Task: estimate the evGW0@r²SCAN result for Tl3H2F (I4/mmm, #139).
Answer: calculated smallest direct gap 1.716 eV

Task: estimate the DFT (PBEsol) result for BaAg2Si2 (I4/mmm).
Answer: density of states within about 0.2 eV of the Fermi level 0.366 states/eV per atom, shear modulus (Hill average) 43.41 GPa, Young's modulus (Hill average) 110.0 GPa, elastic constant C11 129.2 GPa, elastic constant C12 40.74 GPa and elastic constant C13 60.12 GPa

Q: What does DFT-LDA give for LiGeP (R3m, #160)?
A: The bulk modulus is 46 GPa.

Task: estimate the DFT (PBEsol) result for Cu2GaBTe4 (I-4, #82) (+1% axial strain along [100] at fixed cross-section).
Answer: energy relative to the unstrained cell 0.709 meV/atom and uniaxial stress, positive in tension 0.947 GPa

Q: What does OFR2 give for InB4P5 (Imm2, #44)?
A: The calculated band gap is 0.00 eV.

Task: estimate the AM05+U result for SrIr3B2 (P6/mmm, #191).
Answer: density of states within about 0.2 eV of the Fermi level 0.174 states/eV per atom

Q: What does r2SCAN meta-GGA give for Nb2TiMo2 (I4/mmm, #139)?
A: The resistivity at 300 K is 35.8 μΩ cm.

Q: What does DFT (PBEsol) give for ZrAl7 (Fm-3m, #225) (remark: doubtful)?
A: The density of states within about 0.2 eV of the Fermi level is 0.586 states/eV per atom.

Q: What does DFT (PBEsol) give for KMg4Sb3 (P4/mmm) (remark: without LO-TO splitting)?
A: The highest zone-center phonon frequency is 274 cm⁻¹.

Q: What does HSE06 hybrid DFT give for Sr2SnS4 (P21/m)?
A: The calculated band gap is 3.22 eV.

Q: What does WC give for AuAlS2 (I-42d)?
A: The mean electron effective mass is 0.14 electron masses.

Task: estimate the r²SCAN+SOC result for KNaBa2Br6 (R3) (-0.75% biaxial strain in the (0001) plane).
Answer: volume 39.3 Å³ per atom